Simulation summary

crystal, space group, system, method, remark, γ_surf [J/m^2], lab value
Sr2La8ZrSi5O26(1-10) surface, "P1, no. 1", -, r²SCAN, -, 1.07, -
Ba4CaSnSi8B4O28(111) surface, "Fmm2, no. 42", -, r²SCAN, -, 0.94, -
Mg5Zn6, P3m1, (01-11) surface, r²SCAN, -, 0.89, -
CsCl-type SmZn(100) surface, -, -, r²SCAN, -, 1.25, -
Y5Mo2O12, C2, (10-1) surface, r2SCAN+U+rVV10, -, 1.58, -
Cu2HgSnTe4(110) surface, "I-42m, no. 121", -, r²SCAN, -, 0.34, -
Nb3Ir, Pm-3n, (221) surface, r2SCAN+rVV10, -, 3.23, -
RuZn16Sn15As24N8(121) surface, "P1, no. 1", -, r²SCAN, perhaps lowered by a distortion, 0.74, -
Pb2SeBr2, P-3m1, (0001) surface, r2SCAN+rVV10, -, 0.10, -
LuBi15O24(12-1) surface, "P1, no. 1", -, r²SCAN, -, 0.27, -
Ba2Lu(BO3)2Cl(001) surface, "P21/m, no. 11", -, r2SCAN+rVV10, -, 0.48, -
Pb4Sn11WTe16(021) surface, "I4/mmm, no. 139", -, r2SCAN+rVV10, -, 0.38, -
CeRu2B2(110) surface, "Fddd, no. 70", -, r²SCAN, -, 1.88, -
LaBiO4, C2/c, (11-1) surface, r²SCAN, may be polar, 0.97, -
bismuth selenite(011) surface, "Pnma, no. 62", -, r²SCAN, -, 0.22, -
NaTa3N5(001) surface, "Cmcm, no. 63", -, r²SCAN, -, 1.30, -
Ti3AlO(100) surface, "Pm-3m, no. 221", -, r²SCAN, -, 1.46, -
Ta2Mo(110) surface, "I4/mmm, no. 139", -, r2SCAN+rVV10, -, 3.04, -
Zr5N6(131) surface, "C2/m, no. 12", -, LDA, -, 1.47, -
Cd2SiO4, R-3, (11-20) surface, r²SCAN, -, 0.79, -
NdFeRu, Imma, (013) surface, r2SCAN+rVV10, -, 1.79, -
Ta2Ni3Ge(20-21) surface, "P63/mmc, no. 194", -, r²SCAN, -, 2.50, -
Ta5S2(001) surface, "I4/mmm, no. 139", -, rev-vdW-DF2, -, 0.36, -
V5SiB2(001) surface, "I4/mcm, no. 140", -, r²SCAN, -, 3.03, -
Ba2SiSe4(010) surface, "P21/m, no. 11", -, r²SCAN, -, 0.33, -
Ag5GeO4(011) surface, "P21/c, no. 14", -, r²SCAN, -, 0.67, -
ZrW24Mo7(111) surface, "Fm-3m, no. 225", -, r²SCAN, -, 3.47, -
Mg5SeS4(10-17) surface, "R-3m, no. 166", -, r2SCAN+rVV10, -, 0.70, -
double perovskite strontium copper tellurate(100) surface, -, -, r²SCAN, -, 1.23, -
Li3Ba2MgSb4(101) surface, "P-4m2, no. 115", -, r²SCAN, -, 0.60, -
CaIn(221) surface, "Pm-3m, no. 221", -, r2SCAN+rVV10, perhaps lowered by a distortion, 0.91, -
palladium(100) surface, "Im-3m, no. 229", -, r²SCAN, -, 1.85, "Pd (fcc, Fm-3m): mean surface energy 2.1 J/m²"